First-principles data

formula	case	functional	remark	C_Q(¹⁷O) [MHz]	η (EFG)
amorphous InGaZnO4 (cooled at 270 K/ps)	O atom (bonded to 3 Ga; 3.04 Å from the defect) at an O vacancy holding two H (charge 0; as two H on metals; the missing O was bonded to 3 Zn; nearest metals Zn at 1.6 Å, Zn at 2.1 Å, Zn at 2.3 Å, Zn at 3.1 Å and In at 3.7 Å)	r2SCAN meta-GGA	such values missed their lab check; a learned potential made the glass	5.26	0.40